Simulation summary

rev-vdW-DF2 predicts that a (112̄0)-oriented surface of MoRuGe in P6̄m2 (6.3 Å film) has a D(E) averaged from about 0.2 eV below to about 0.2 eV above EF of 0.832 states/eV per atom.

HSEsol predicts that a (100)-oriented surface of Mg₂Ru₂P in P4/mbm (12.0 Å film) has a D(E) averaged from about 0.2 eV below to about 0.2 eV above EF of 0.206 states/eV per atom.

r²SCAN predicts that a (110)-oriented surface of Co₄Ni₃ in Immm (10.0 Å film) has a D(E) averaged from about 0.2 eV below to about 0.2 eV above EF of 0.844 states/eV per atom, a spin polarization near EF of -68.06 % and a largest atomic spin magnetic moment of 2.038 μ_B.

LDA predicts that ordered Ba₀.₈Sr₀.₂Zn in P4/mmm has a D(E) averaged from about 0.2 eV below to about 0.2 eV above EF of 0.704 states/eV per atom.

vdW-DF-cx gives a (101̄0)-oriented surface of MgAu₄CuAl₂ in R3̄m (6.4 Å film) (remark: doubtful: the cells may differ in a second way, such as a distortion that only some of them made, so their differences needn't come from the stated change) a D(E) averaged from about 0.2 eV below to about 0.2 eV above EF of 0.304 states/eV per atom.

GGA-PBEsol predicts that a (010)-oriented surface of La₆SbBi₅ in C2/m (13.9 Å film) has a D(E) averaged from about 0.2 eV below to about 0.2 eV above EF of 0.331 states/eV per atom.

HSE12s gives a (001)-oriented surface of Au₃Ag₆In₂ in C2/m (10.1 Å film) (remark: doubtful) a D(E) averaged from about 0.2 eV below to about 0.2 eV above EF of 0.262 states/eV per atom.

GGA-PBEsol predicts that a (001)-oriented surface of MnNiP in P4/nmm (11.6 Å film) has a D(E) averaged from about 0.2 eV below to about 0.2 eV above EF of 0.670 states/eV per atom, a spin polarization near EF of -16.47 % and a largest atomic spin magnetic moment of 3.080 μ_B.